Calculated properties

CaAg3Au2 [#44]; TPSS (remark: doubtful: it includes the strain energy of another functional's geometry); enthalpy of mixing ΔH_mix from the F-43m end members CaAu5 and CaAg5 -43.50 meV atom⁻¹